Simulation summary

Task: estimate the r2SCAN on r2SCAN+rVV10 geometries result for a surface Rh atom (bonded to 9 Rh, and to N of the adsorbate; 0.1 Å above the adsorbate-free surface's top heavy atom; one of 3 alike) beside intact adsorbed NH on clean Rh(111) surface (adsorbed at an areal density of 1.01/nm²).
Answer: initial-state Bader charge of Rh (no core hole) 0.15 e and Bader charge of Rh with the core hole (hole charge included) 0.01 e